| Formula | Symmetry | Case | Method | Calculated smallest direct gap [eV] |
|---|---|---|---|---|
| La4 O7 Pd1 | C2/m, no. 12 | -4.5% uniaxial strain along [100], other dimensions held | hybrid DFT (HSE06) | 2.474 |